Computed values

r²SCAN gives hexagonal NbSi2 a frequency of the highest optical mode at q = 0 neglecting LO–TO splitting of 396 cm-1.
r²SCAN predicts that La2PdO4 [Cmce, No. 64] has a frequency of the highest optical mode at q = 0 neglecting LO–TO splitting of 572 cm-1.
r²SCAN predicts that Ti8C5 [R-3m, No. 166] has a frequency of the highest optical mode at q = 0 neglecting LO–TO splitting of 700 cm-1.
r²SCAN predicts that Zr5NbC5 [C2/m] has a frequency of the highest optical mode at q = 0 neglecting LO–TO splitting of 604 cm-1.
r²SCAN predicts that TaRh [Pmma, No. 51] has a frequency of the highest optical mode at q = 0 neglecting LO–TO splitting of 209 cm-1.